DFT results

[PET-OMAD-S (machine-learned potential)] Ta3NbMo2 in I4/mmm, I4/mmm order with 56% unlike pairs: cell volume per atom = 17 A^3/atom
[optPBE-vdW] SiH4 in I-43m: cell volume per atom = 14 A^3/atom